DFT results

[optB88-vdW//rev-vdW-DF2] SiHI2* ⟶ SiI2* + H* at the Si-terminated (011) facet of RhSi (MnP structure type, lattice constants b < a < c) (remark: not checked against measurements): reaction energy (each species adsorbed separately) = -0.23 eV
[ωB97M-V//r²SCAN+rVV10] amorphous SiO2 with 4.1 OH per 100 Å² of surface, reaction O-[C8H11O2Si]* + HfCp(NMe2)3 → O-Hf(C5H5)(NMe2)2* + [C8H11O2Si]NMe2 (HfCp(NMe2)3 = (cyclopentadienyl)tris(dimethylamido)hafnium) at a full inhibitor layer of trimethoxy(phenyl)silane (bound by SiPh(OMe)3 + H* → SiC8H11O2* + CH4O; 2.1 per nm²), less one molecule per cell,, 1.45 nm² cell (remark: not checked against measurements; one patch of a glass that a learned potential made; the reference layer relaxed to a lower form; the slab has a lower form): reaction energy (from the separated reactants to the adsorbed products) = -0.29 eV, reaction energy (from the separated reactants to the separated products) = 0.02 eV
[rev-vdW-DF2] reaction H2* → 2 H* on Al-terminated γ-TiAl(110) (remark: not checked against measurements): reaction energy (each species adsorbed separately) = -1.09 eV
[rev-vdW-DF2//r²SCAN+rVV10] clean Ru(0001), reaction Hf(NMe2)4 → C8H23HfN4* + H* (by C-H scission; Hf(NMe2)4 = tetrakis(dimethylamido)hafnium) at a full inhibitor layer of methanesulfonic acid (bound by MeSO3H → CH3SO3* + ½ H2; 5.7 per nm²), less one molecule per cell,, 1.57 nm² cell (remark: not checked against measurements; a product has no bond to the surface, and might desorb; the inhibitors move aside, over an unknown barrier): reaction energy (from the separated reactants to the adsorbed products) = -1.23 eV
[optB88-vdW//rev-vdW-DF2] CH2CHO* + O* → CH2CO* + OH* step on the (110) surface of Mo (remark: not checked against measurements): reaction energy (each species adsorbed separately) = 0.83 eV
[r²SCAN+rVV10//rev-vdW-DF2] ligand dissociation AlH3(N(CH3)3)* → AlH3* + N(CH3)3* on the Al/Ni-terminated (110) facet of NiAl (remark: this method puts whole depositions too far uphill): reaction energy (each species adsorbed separately) = 0.30 eV
[rev-vdW-DF2] the reaction Al(C2H5)3I* + ScI2* → Al(C2H5)2I* + Sc(C2H5)I2* on Al/Sc-terminated Al3Sc(111) (remark: this method puts whole depositions too far uphill; an adsorbate has partly split): reaction energy (each species adsorbed separately) = -0.90 eV
[optB88-vdW//rev-vdW-DF2] bond scission in SiCl2I2* yielding SiClI2* + Cl* on hexagonal MoSi2(10-11) terminated by Si atoms (remark: not checked against measurements; the surface itself rearranges): reaction energy (each species adsorbed separately) = -1.10 eV
[r²SCAN+rVV10] porous OSG low-k dielectric (SiCOH) with Si:CH3 = 3:2 (represented by Si27C18O45H54), reaction Si-O + H2O → Si-OH + H-O of one molecule with one Si-O bond, at one 1.63 Å bond picked as typical, with the attacked Si bonded to 3 O and 1 C, and the leaving O to 2 Si at an angle of 133° to the bond (remark: this method missed its lab check on reaction energies; the glass is a bond-switching model): reaction energy (from the free gas and the empty glass, negative if favourable) = -0.04 eV
[optB88-vdW//r²SCAN+rVV10] amorphous Si3N4 with 4.3 NH2 and 4.3 NH per 100 Å² of surface, reaction HfI4 → HfI3* + I*, 1.16 nm² cell (remark: not checked against measurements; its edge-sharing tetrahedra may be unusually reactive; one patch of a glass that a learned potential made; the slab has a lower form): reaction energy (from the separated reactants to the adsorbed products) = -2.18 eV
[r²SCAN+rVV10//rev-vdW-DF2] *CNH → *CN + *H on the Co/Si-terminated CoSi2(110) facet (remark: not checked against measurements): reaction energy (each species adsorbed separately) = -0.19 eV
[r²SCAN+rVV10] clean W(110), reaction aniline → C6H6N* + H* (by C-H scission), 1.13 nm² cell (remark: not checked against measurements): reaction energy (from the separated reactants to the adsorbed products) = -3.82 eV
[RPBE//rev-vdW-DF2] C2H4* + O* → CH2CH* + OH* step on the (111) surface of Rh (remark: not checked against measurements): reaction energy (each species adsorbed separately) = 0.42 eV
[HSE06-D3(BJ)//r²SCAN+rVV10] surface-fluorinated β-Ga2O3(010), 11.6 F nm⁻², ligand transfer F* + SiHCl(CH3)2 → Cl* + SiHF(CH3)2, which hands Cl to a top Ga atom (originally bonded to 3 F and 2 O), 1.37 nm² cell (remark: not checked against measurements; the ligand ends on another atom; the surface is metastable, as it has a lower form): reaction energy (from the separated reactants to the separated products) = -0.74 eV
[RPBE//rev-vdW-DF2] elementary step Ta(NH3)F4* → Ta(NH3)F3* + F* on the N-terminated (10-11) surface of ε-phase TaN (remark: this method puts whole depositions too far uphill): reaction energy (each species adsorbed separately) = -0.48 eV
[ωB97M-V//r²SCAN+rVV10 with a CCSD(T) cluster correction] H-covered 4H-SiC(000-1) with bilayer steps, apart from the reacting sites, reaction SiH2Cl* + H* → SiH2* + HCl(g) (elimination from an adsorbed fragment; the group's Cl leaves with the other site's H, and its Si atom bonds to that site) at two neighbouring atoms of a step's edge (Si-SiH2Cl and Si-H), 2.62 nm² cell (remark: not checked against measurements): reaction energy (to the separated products) = 2.48 eV, reaction energy (to the adsorbed products, before desorption) = 2.24 eV, desorption energy of the gaseous product = 0.24 eV